crystal, space group, functional, elastic constant (C44) [GPa], elastic constant (C55) [GPa], elastic constant (C66) [GPa], elastic constant (C14) [GPa], elastic constant (C15) [GPa], elastic constant (C16) [GPa]
WMo2, "P-1, no. 2", DFT (r2SCAN), 137, 152, 153, 0.3, 0.1, -0.1